HfO2 (Pca21), Ti on Hf's site next to interstitial O, charge -1, spin 1/2, about C1 symmetry, nucleus: Hf with 8 O at 2.05 to 2.39 Å, 4.37 Å from the atom with the most spin by DD-PBE0 on HSE06 geometries (remark: this charge is never the stable one; the electron may be partly the host's own) → net spin on the atom (in its Voronoi cell) 0.011 electrons
zinc-blende SiC, (B_Si–V_Si) defect complex, 3C polytype, charge -1, spin 1, about Cs symmetry, nucleus: Si with 4 C at 1.84 to 1.90 Å, 1.84 Å from the atom with the most spin by DD-PBE0 on HSE06 geometries (remark: the ground state is unsure; may be spin-contaminated) → net spin on the atom (in its Voronoi cell) 0.009 electrons